At the HSE06 level, a neutral V<sub>Ge</sub> center in tetragonal Ga<sub>2</sub>GeBi (space group I-42d) (32-atom cell) shows an electronic DOS in a window of about ±0.4 eV centered on the Fermi energy of 0.448 states/eV per atom. At the PBEsol level, Se substituting for N (next to 4 W) in TaWN2 (space group P3m1) (25% Se) shows an electronic DOS in a window of about ±0.4 eV centered on the Fermi energy of 0.458 states/eV per atom. At the PET-MAD-S 1.6 (machine-learned potential) level, tetragonal Nb<sub>4</sub>ScLu<sub>3</sub>Si<sub>4</sub> (space group I4mm) shows a V/N of 19 Å^3/atom. According to LDA, the (110) surface of Zr2O (space group Pnnm) (11.4 Å film) (remark: doubtful: it includes the strain energy of another functional's geometry) has a specific surface energy of 2.2 J/m2. At the PBEsol level, a neutral V<sub>In</sub> center in tetragonal InZnSc<sub>6</sub> (space group P4/mmm) (32-atom cell) shows an electronic DOS in a window of about ±0.4 eV centered on the Fermi energy of 1.498 states/eV per atom. According to HSE06, a Nb<sub>Ti</sub> center in hexagonal Ti<sub>2</sub>Zr<sub>3</sub>Sb<sub>3</sub> (space group P6<sub>3</sub>/mcm) (1 in 8) (remark: doubtful: it includes the strain energy of another functional's geometry) has a substitutional energy of 0.4 eV. At the rVV10 level, a nanosheet of triclinic MoNCl<sub>3</sub> (space group P-1) (2 layers) shows an ionization potential of 7.7 eV. At the PBEsol level, the (11-20) surface plane of trigonal PbGeTeO<sub>6</sub> (space group P312) (5.1 Å film) shows a conduction band minimum below the vacuum level of 4.1 eV. According to PBEsol+DMFT, Cu substituting for Cd (site 1 of 3) in MgCd7O8 (space group P3m1) (14.3% Cu) has a largest screened d-shell local moment in the paramagnetic phase of 0.944 μ_B and a max. instantaneous d moment of 0.977 μ_B. According to PBEsol, Ag substituting for Rh in Ir4Rh (space group C2/m) (1 in 6) has a substitutional energy of 1.5 eV. At the LDA level, the (11-20) surface plane of hexagonal PbMgSSe (space group P-6m2) (6.0 Å film) shows a conduction band minimum below the vacuum level of 4.5 eV. According to r2SCAN, a neutral Mo<sub>Ge</sub> center (site 3 of 3) in tetragonal Mo<sub>4</sub>Ge<sub>3</sub>Si<sub>5</sub> (space group P4mm) (48-atom cell) has an average outward breathing displacement of the defect's nearest neighbours of 0.011 Å and a displacement d<sub>max</sub> of the most displaced host atom of 0.041 Å. At the HLE16 level, monoclinic BiSO<sub>3</sub>F (space group P2<sub>1</sub>/m) shows a theoretical direct gap E<sub>g</sub>,dir of 4.104 eV. At the HSE06 level, monoclinic AlIn<sub>2</sub>PSb<sub>2</sub> (space group Cm) shows a theoretical largest energy gap near the Fermi level of 0.789 eV and a theoretical energy separation between the highest filled and lowest empty states of 0.789 eV. At the r²SCAN+SOC level, the (110) surface plane of orthorhombic AuRh<sub>2</sub>La<sub>2</sub> (space group Cmmm) (3.8 Å film) (remark: doubtful: it includes the strain energy of another functional's geometry) shows a specific surface energy of 1.1 J/m2. According to r2SCAN, the (11-20) surface of Mg2Cd2S3Te (space group R3m) (4.2 Å film) has a conduction band minimum below the vacuum level of 3.3 eV.